PET-OMat-S (machine-learned potential) run on VSnS4, two-dimensional crystal, uniaxial strain of +1% in the sheet plane, transverse to the shortest primitive vector finished: strain energy = 0.783 meV atom⁻¹, uniaxial membrane stress (negative in compression) = 0.669 N/m
PET-OMat-S (machine-learned potential) run on trigonal Ti2CN (P3m1, no. 156) finished: V/N = 9.9 Å3/atom
PBE run on TiSiCSn (P3m1) finished: V/N = 18.0 Å3/atom
PBEsol run on W2SnS5Se, two-dimensional crystal (remark: doubtful) finished: conduction band minimum below the vacuum level = 5.29 eV
PET-MAD-S 1.6+D3(BJ) (machine-learned potential) run on MgSnO2 (Pm), at 2.5 GPa finished: V/N = 14.9 Å3/atom
PBE run on cubic VGa3 (Pm-3n, no. 223) (remark: not the ground state) finished: magnetic moment per atom = 0.34 μ_B/atom
PBE run on TiTa2CN2 (P-6m2) (remark: doubtful: it includes the strain energy of another functional's geometry) finished: E_form = -1.11 eV atom⁻¹
PBEsol run on CaCu5-type ThNi5, ε_biax = +1.5% in the (0001) plane finished: strain component in the direction normal to (0001) = -1.106 %
vdW-DF-cx run on tetragonal BaSe3 (P-421m, no. 113) (remark: without LO-TO splitting) finished: highest Γ-point phonon frequency = 224 cm^-1
rev-vdW-DF2 run on beta-H2NiO2 finished: magnetic moment per atom = 0.40 μ_B/atom
MACE-MPA-0 (machine-learned potential) run on SnGeO4 (Cmmm), +3.6% shear strain between [001] and [010] finished: min. optical phonon freq. at Γ (imag. as negative) = 123.4 cm^-1
PBE run on TaNbP2 (P3m1) finished: V/N = 19.6 Å3/atom